r2SCAN run on N at the coincidence interface of Cu(111) with Ta-terminated WC-type TaN(0001), one solute atom per 0.66 nm², matched at 4:3 surface cells, rotated by 30°, TaN strained by -0.6% and -0.6% (remark: not checked against measurements; an idealized interface, with no sites tried inside the TaN; the host has moments that may be an artifact; the conductor would break within itself first) finished: free-surface segregation energy (interstitial, bulk Cu reference, solute on the TaN fracture face, negative = binding) = -4.79 eV